## C5H5Br2N (space group Pca21), P = 4.5 GPa
vdW-DF-C09 results
computed lowest direct band-gap energy E_dir: 1.720 eV

## BeNaAs (space group P63/mmc), +1% (10-10) biaxial strain
HSE06 hybrid DFT results
computed lowest direct band-gap energy E_dir: 2.067 eV

## Ta2LuYN4O2 (space group Fmm2), using the LaLuTa2N4O2 cell parameters
HSE06 hybrid DFT results
computed lowest direct band-gap energy E_dir: 2.077 eV
median energy of optical transitions: 5.691 eV

## ethanedinitrile (C2N2) (space group Pbca), -2% (001) biaxial strain
rev-vdW-DF2 results
computed lowest direct band-gap energy E_dir: 4.526 eV